## GaInSe₂ [R3m]
PBE+D3(BJ) results
a-axis lattice constant: 3.894 Å
c: 24.34 Å
theoretical density: 5.338 g/cm³
mean distance to the closest neighbouring atom: 2.570 Å
shortest center-to-vertex distance in the In coordination polyhedron: 2.616 Å
distance from indium to the furthest atom in its first coordination sphere: 2.628 Å

## Hf₅Sc [P6̄2m], at 1 GPa
PBE results
density of electronic states g(E) within roughly 0.2 eV on either side of the Fermi level: 0.668 states/eV per atom

## Co₈GeSi₃ [Pm], spins ferromagnetic
PBEsol results
density of electronic states g(E) within roughly 0.4 eV on either side of the Fermi level: 1.021 states/eV per atom
spin polarization around the Fermi energy: -13.02 %
largest local spin magnetic moment μ_spin: 0.489 Bohr magnetons

## BiNbO₆Sr₂ [P4/mmm]
PBE results
a-axis lattice constant: 4.277 Å
c: 8.508 Å
theoretical density: 6.116 g/cm³
mean distance to the closest neighbouring atom: 2.244 Å

## BiNaO₆Ru₂ [Cmm2]
PBE results
theoretical density: 7.056 g/cm³
mean distance to the closest neighbouring atom: 2.041 Å
a-axis lattice constant: 8.002 Å
unit-cell edge length b: 8.260 Å
c: 3.775 Å
shortest Ru–X distance (X any atom): 1.870 Å

## Si8C7Ge [Pm], +1% biaxial strain in the (001) plane
PET-OMAD-S (machine-learned potential) results
E_strain: 3.290 meV per atom
average in-plane stress (tensile positive): 4.473 GPa

## lithium bismuthate [R3̄c]
PBE+D3(BJ) results
lowest optical phonon frequency at Γ (imaginary shown as negative): -180.1 cm⁻¹

## CuAu-ordered GaInSb₂, +1% biaxial strain in the (001) plane
LDA results
lowest optical phonon frequency at Γ (imaginary shown as negative): 41.64 cm⁻¹

## MgZn [P63/mmc], +1% biaxial strain in the (0001) plane
PBEsol results
a-axis lattice constant: 5.277 Å
c: 8.778 Å
theoretical density: 4.221 g/cm³
mean distance to the closest neighbouring atom: 2.755 Å
shortest center-to-vertex distance in the Mg coordination polyhedron: 2.702 Å
distance from magnesium to the furthest atom in its first coordination sphere: 3.262 Å

## infinite-layer CaCuO₂, +1.2% biaxial strain in the (001) plane
PBE results
cell volume per atom: 12.4 Å3/atom

## CrN₂Nb [R3̄m]
LDA results
density of electronic states g(E) within roughly 0.2 eV on either side of the Fermi level: 0.535 states/eV per atom
average electron speed at the Fermi level: 4.836 10⁵ m/s
spin polarization around the Fermi energy: -3.37 %
largest local spin magnetic moment μ_spin: 1.843 Bohr magnetons

## O₁₂Si₃Sn₂Zr [P1], on the lattice of ZrTi2Si3O12
PBEsol results
mean distance to the closest neighbouring atom: 1.714 Å
average Sn-site bond length (4 nearest neighbors): 1.936 Å

## CNNbW [Pmm2], +4.5% shear strain between [010] and [001]
PBEsol results
density of electronic states g(E) within roughly 0.2 eV on either side of the Fermi level: 0.115 states/eV per atom

## MnSe₄Y₂ [Fd3̄m]
PBE results
largest local spin magnetic moment μ_spin: 4.290 Bohr magnetons

## O₆Pb₂SnTi [R3m]
MACE-MPA-0 (machine-learned potential) results
lowest optical phonon frequency at Γ (imaginary shown as negative): -99.06 cm⁻¹

## HfSnTe₆Zr [P3m1]
optB88-vdW results
density of electronic states g(E) within roughly 0.2 eV on either side of the Fermi level: 0.316 states/eV per atom